{"formula": "S-on-Si substitution at the tetragonal-MoSi2(110)/α-quartz-SiO2(0001) coincidence interface, O-terminated on the SiO2 side", "case": "most energetically favourable site, 1 impurity atom per 1.59 nm², cell matching 9:7, misorientation 19°, strain on SiO2 4.4%/4%", "xc": "r2SCAN", "remark": "an idealized interface, with no sites tried inside the SiO2; the partner has distorted", "minimum S-Mo distance from the solute [Å]": 2.30, "minimum S-O distance from the solute [Å]": 2.98, "minimum S-Si distance from the solute [Å]": 3.14, "atoms-in-molecules (AIM) charge of the S solute atom [e]": -0.90, "Voronoi atomic volume of segregated S [Å³]": 20.2}